r2SCAN+rVV10 shifted to the HSE06 gap gives Tl2MgCl3F in Immm a n∞ of 2.01, a high-frequency relative permittivity of 4.05, an optical constant n at 589 nm of 2.08, a long-wavelength birefringence of 0.052, a Δn(589 nm) of 0.064 and a Vd of 19. r2SCAN shifted to the HSE06 gap gives Ba1 Eu2 O10 Si3 in #11 a n∞ of 1.72, a high-frequency relative permittivity of 2.96, an optical constant n at 589 nm of 1.75, a long-wavelength birefringence of 0.073, a Δn(589 nm) of 0.090 and a Vd of 27. r2SCAN+rVV10 shifted to the HSE06 gap gives C5H9Cl5MoNO2 in #4 a n∞ of 1.77, a high-frequency relative permittivity of 3.13, an optical constant n at 589 nm of 1.80, a long-wavelength birefringence of 0.077, a Δn(589 nm) of 0.087 and a Vd of 32. r2SCAN shifted to the HSE06 gap gives Ba2SrTi2O7 in I4/mmm a n∞ of 2.16, a high-frequency relative permittivity of 4.65, an optical constant n at 589 nm of 2.23, a long-wavelength birefringence of 0.040, a Δn(589 nm) of 0.043 and a Vd of 21. r2SCAN+rVV10 shifted to the HSE06 gap gives C10H8Cl2CuN2 in #2 a n∞ of 1.86, a high-frequency relative permittivity of 3.47, an optical constant n at 589 nm of 1.92, a long-wavelength birefringence of 0.458, a Δn(589 nm) of 0.520 and a Vd of 20. r2SCAN shifted to the HSE06 gap gives LaRh2O6 in P-31m a n∞ of 4.46, a high-frequency relative permittivity of 19.9, an optical constant n at 589 nm of 2.06, a long-wavelength birefringence of 1.709, a Δn(589 nm) of 0.555 and a photon energy at which the direct absorption coefficient reaches 1 μm⁻¹ of 0.60 eV. r2SCAN+U shifted to the HSE06 gap predicts that iron(II,III) oxide in #10 has a n∞ of 2.38, a high-frequency relative permittivity of 5.66, an optical constant n at 589 nm of 2.22, a long-wavelength birefringence of 0.080, a Δn(589 nm) of 0.298 and a photon energy at which the direct absorption coefficient reaches 1 μm⁻¹ of 1.21 eV. As measured, Fe3O4 (Fd-3m) has a refractive index of 2.42 (at 589 nm, 298 K). r2SCAN shifted to the HSE06 gap predicts that Cu1 Pa1 Pb2 S5 in #36 has a n∞ of 2.88, a high-frequency relative permittivity of 8.28, an optical constant n at 589 nm of 3.28, a long-wavelength birefringence of 0.227, a Δn(589 nm) of 0.390 and a photon energy at which the direct absorption coefficient reaches 1 μm⁻¹ of 2.16 eV. r2SCAN shifted to the HSE06 gap gives Fe2 K1 S3 in #63 a n∞ of 2.44, a high-frequency relative permittivity of 5.95, an optical constant n at 589 nm of 2.79, a long-wavelength birefringence of 0.431, a Δn(589 nm) of 0.617 and a photon energy at which the direct absorption coefficient reaches 1 μm⁻¹ of 2.49 eV. r2SCAN shifted to the HSE06 gap predicts that C1 Eu2 O5 in #63 has a n∞ of 1.91, a high-frequency relative permittivity of 3.64, an optical constant n at 589 nm of 1.97, a long-wavelength birefringence of 0.210, a Δn(589 nm) of 0.250 and a Vd of 18. r2SCAN+rVV10 shifted to the HSE06 gap predicts that C12H13CdCl2N5 in #2 has a n∞ of 1.78, a high-frequency relative permittivity of 3.15, an optical constant n at 589 nm of 1.82, a long-wavelength birefringence of 0.230, a Δn(589 nm) of 0.264 and a Vd of 25. r2SCAN shifted to the HSE06 gap gives Br1 Cl5 Li6 in #12 a n∞ of 1.73, a high-frequency relative permittivity of 3.00, an optical constant n at 589 nm of 1.75, a long-wavelength birefringence of 0.000, a Δn(589 nm) of 0.000 and a Vd of 49. r2SCAN shifted to the HSE06 gap gives Ag1 F8 Na2 Sr1 in #2 a n∞ of 1.87, a high-frequency relative permittivity of 3.51, an optical constant n at 589 nm of 2.40, a long-wavelength birefringence of 0.309, a Δn(589 nm) of 0.928 and a photon energy at which the direct absorption coefficient reaches 1 μm⁻¹ of 2.06 eV. r2SCAN shifted to the HSE06 gap predicts that Al12 Ca1 O27 Si4 in #147 has a n∞ of 1.71, a high-frequency relative permittivity of 2.92, an optical constant n at 589 nm of 1.72, a long-wavelength birefringence of 0.002, a Δn(589 nm) of 0.002 and a Vd of 90. r2SCAN+rVV10 shifted to the HSE06 gap predicts that Cu1 P1 S5 Ti1 in #2 has a n∞ of 2.73, a high-frequency relative permittivity of 7.46, an optical constant n at 589 nm of 3.40, a long-wavelength birefringence of 0.264, a Δn(589 nm) of 0.854 and a photon energy at which the direct absorption coefficient reaches 1 μm⁻¹ of 1.79 eV. r2SCAN shifted to the HSE06 gap + SOC gives As2 Bi3 Na1 O10 in #1 a n∞ of 2.06, a high-frequency relative permittivity of 4.26, an optical constant n at 589 nm of 2.13, a long-wavelength birefringence of 0.088, a Δn(589 nm) of 0.103 and a Vd of 21. r2SCAN shifted to the HSE06 gap predicts that Tutton salt Tl2Cu(SO4)2·6H2O has a n∞ of 1.58, a high-frequency relative permittivity of 2.50, an optical constant n at 589 nm of 1.59, a long-wavelength birefringence of 0.017, a Δn(589 nm) of 0.018 and a Vd of 67. In the lab, it shows a refractive index of 1.5996 (Tutton's salt, at 589 nm, least principal value) and a size of the birefringence of 0.0194 (monoclinic Tutton's salt, single crystal, at 589 nm). r2SCAN+rVV10 shifted to the HSE06 gap gives C10H15LiO2S in P-1 a n∞ of 1.69, a high-frequency relative permittivity of 2.84, an optical constant n at 589 nm of 1.71, a long-wavelength birefringence of 0.187, a Δn(589 nm) of 0.207 and a Vd of 33. r2SCAN+U shifted to the HSE06 gap gives CeCmV2O8 in #119 a n∞ of 2.06, a high-frequency relative permittivity of 4.24, an optical constant n at 589 nm of 2.11, a long-wavelength birefringence of 0.217, a Δn(589 nm) of 0.191 and a photon energy at which the direct absorption coefficient reaches 1 μm⁻¹ of 1.87 eV. r2SCAN shifted to the HSE06 gap + SOC gives Na2MgPo2 in Ibam a n∞ of 2.54, a high-frequency relative permittivity of 6.43, an optical constant n at 589 nm of 2.83, a long-wavelength birefringence of 0.055, a Δn(589 nm) of 0.047 and a photon energy at which the direct absorption coefficient reaches 1 μm⁻¹ of 1.30 eV. r2SCAN shifted to the HSE06 gap predicts that F4 Sr1 in #12 has a n∞ of 1.84, a high-frequency relative permittivity of 3.38, an optical constant n at 589 nm of 1.97, a long-wavelength birefringence of 1.079, a Δn(589 nm) of 1.360 and a photon energy at which the direct absorption coefficient reaches 1 μm⁻¹ of 3.79 eV. r2SCAN+U shifted to the HSE06 gap predicts that In1 O4 W1 in #14 has a n∞ of 2.46, a high-frequency relative permittivity of 6.05, an optical constant n at 589 nm of 2.31, a long-wavelength birefringence of 0.152, a Δn(589 nm) of 0.493 and a photon energy at which the direct absorption coefficient reaches 1 μm⁻¹ of 1.23 eV. r2SCAN shifted to the HSE06 gap gives S6 Sc1 Y3 in #11 a n∞ of 2.55, a high-frequency relative permittivity of 6.50, an optical constant n at 589 nm of 2.75, a long-wavelength birefringence of 0.013, a Δn(589 nm) of 0.029 and a photon energy at which the direct absorption coefficient reaches 1 μm⁻¹ of 2.45 eV. r2SCAN+U shifted to the HSE06 gap predicts that KLiUBr6 in P-31c has a n∞ of 1.75, a high-frequency relative permittivity of 3.05, an optical constant n at 589 nm of 1.79, a long-wavelength birefringence of 0.019, a Δn(589 nm) of 0.023 and a Vd of 25.